With HSE, we obtain for interstitial H near the interface of pseudomorphic Ge on Si(001) (4.1 Å into Si from interface 1, 2 Si bonds at q = +1, 1 Si bonds at q = -1) (remark: one site in one model; this method missed its lab check) an isotropic Si-29 hyperfine coupling of the atom with the most spin (charge state 0) of -113.7 MHz.
Calculations on an O vacancy with added 2 H near the interface of SiO2 on the polar faces of 4H-SiC (model 3) (0.8 Å deep in amorphous SiO2 measured from interface 1, SiO2 on the (0001) Si face of 4H-SiC) with HSE (remark: one site in one model; this method missed its lab check) yield an isotropic Si-29 hyperfine coupling of the atom with the most spin (charge state -1) of -561.6 MHz.
With HSE, we obtain for a Si vacancy near the interface of SiO2 on Si(111) (0.7 Å into the Si from interface 2, at a site bonded to 1 O + 3 Si) (remark: one site in one model; this method missed its lab check) an isotropic Si-29 hyperfine coupling of the atom with the most spin (charge state +1) of -114.8 MHz.
Calculations on an O vacancy near the interface of HfO2/SiO2 on Si(001) (model 2) (0.6 Å into the amorphous SiO2 from interface 3, the second interface of SiO2 with HfO2, at a site bonded to 1 Hf + 1 Si) with HSE (remark: one site in one model; this method missed its lab check) yield an isotropic Si-29 hyperfine coupling of the atom with the most spin (charge state +1) of -705.4 MHz.
Calculations on a Ga dangling bond (backed by three N) with Si in place of the Ga near the interface of SiO2 on GaN(1-100) (within GaN, 0.6 Å from interface no. 1) with HSE (remark: one site in one model; this method missed its lab check) yield an isotropic Si-29 hyperfine coupling of the atom with the most spin (charge state +1) of -924.1 MHz.